DFT results

We ran r²SCAN+U on B2CuO6Sr2 [P2_1/c] and found that its rigidity modulus is 33 GPa and its Young's modulus E is 88 GPa.

When N2SiTa3 [P6_3/mmc] is calculated with DFT (r2SCAN), the rigidity modulus is 63 GPa and the Young's modulus E is 176 GPa.

We ran r²SCAN+rVV10 on Sc2Se3 [Pnma] and found that its rigidity modulus is 35 GPa and its Young's modulus E is 90 GPa.

When Bi2S2Se [R-3m] is calculated with r²SCAN+D4, the rigidity modulus is 19 GPa and the Young's modulus E is 48 GPa.

When CuIn2PS2 [I-4m2] is calculated with DFT (r2SCAN), the rigidity modulus is 29 GPa and the Young's modulus E is 76 GPa.

We ran DFT (r2SCAN) on AlNO2Zn2 [Pca2_1] and found that its rigidity modulus is 67 GPa and its Young's modulus E is 177 GPa.

When Mg2O13Sn9 [C2/m] is calculated with DFT (r2SCAN), the rigidity modulus is 39 GPa and the Young's modulus E is 95 GPa.

We ran r²SCAN+rVV10 on As3KSn3 [Pnma] and found that its rigidity modulus is 17 GPa and its Young's modulus E is 41 GPa.

We ran DFT (r2SCAN) on GeLiMg [F-43m] and found that its rigidity modulus is 14 GPa and its Young's modulus E is 38 GPa.

When CoMn3Si [P2_13] is calculated with DFT (r2SCAN), the rigidity modulus is 87 GPa and the Young's modulus E is 214 GPa.

When Ba3DyIrO9Ru [P6_3mc] is calculated with DFT (r2SCAN), the rigidity modulus is 50 GPa and the Young's modulus E is 132 GPa.

We ran DFT (r2SCAN) on B6Co2Lu5 [R-3m] and found that its rigidity modulus is 83 GPa and its Young's modulus E is 201 GPa.

We ran DFT (r2SCAN) on α-B2EuO4 and found that its rigidity modulus is 38 GPa and its Young's modulus E is 98 GPa.

When CuLaO3 [R-3c] is calculated with r²SCAN+rVV10, the rigidity modulus is 68 GPa and the Young's modulus E is 181 GPa.

When Ba2Rh2Sn [Immm] is calculated with r²SCAN+rVV10, the rigidity modulus is 19 GPa and the Young's modulus E is 51 GPa.

We ran r²SCAN+U+rVV10 on RbCuO2 [Cmcm] and found that its rigidity modulus is 16 GPa and its Young's modulus E is 43 GPa.

When LiMnO4Ti [C2/c] is calculated with DFT (r2SCAN), the rigidity modulus is 67 GPa and the Young's modulus E is 170 GPa.

When CuHf4Pd [Cmmm] is calculated with DFT (r2SCAN), the rigidity modulus is 57 GPa and the Young's modulus E is 150 GPa.

We ran DFT (r2SCAN) on La4Ga6O15 [Ima2] and found that its rigidity modulus is 51 GPa and its Young's modulus E is 135 GPa.

When perovskite HoO3V is calculated with r²SCAN+U, the rigidity modulus is 91 GPa and the Young's modulus E is 238 GPa.

When L12 FeNi3 [Pm-3m] is calculated with DFT (r2SCAN), the rigidity modulus is 106 GPa and the Young's modulus E is 272 GPa.

When Pd16S7 [I-43m] is calculated with DFT (r2SCAN), the rigidity modulus is 35 GPa and the Young's modulus E is 97 GPa.

We ran DFT (r2SCAN) on 1:2 ordered perovskite Ba3O9Ta2Zn and found that its rigidity modulus is 74 GPa and its Young's modulus E is 190 GPa.

We ran DFT (r2SCAN) on O4TiV2 [Fd-3m] and found that its rigidity modulus is 64 GPa and its Young's modulus E is 171 GPa.

We ran DFT (r2SCAN) on Cd2MgTe3 [Cc] and found that its rigidity modulus is 14 GPa and its Young's modulus E is 37 GPa.

We ran DFT (r2SCAN) on BiNd2O2 [I4/mmm] and found that its rigidity modulus is 34 GPa and its Young's modulus E is 87 GPa.

When BiZnO3 [R3] is calculated with DFT (r2SCAN), the rigidity modulus is 34 GPa and the Young's modulus E is 95 GPa.

We ran r²SCAN+rVV10 on Hf2Pt3 [I4/mmm] and found that its rigidity modulus is 72 GPa and its Young's modulus E is 194 GPa.

When BaSnSb2 [Pnma] is calculated with r²SCAN+rVV10, the rigidity modulus is 15 GPa and the Young's modulus E is 39 GPa.

We ran DFT (PBEsol) on GeSiTb2 [Amm2] and found that its rigidity modulus is 65 GPa and its Young's modulus E is 158 GPa.

When MnPt2Si [Cmcm] is calculated with DFT (r2SCAN), the rigidity modulus is 65 GPa and the Young's modulus E is 175 GPa.

When As2Rb5Sb2 [C2/m] is calculated with DFT (r2SCAN), the rigidity modulus is 8 GPa and the Young's modulus E is 21 GPa.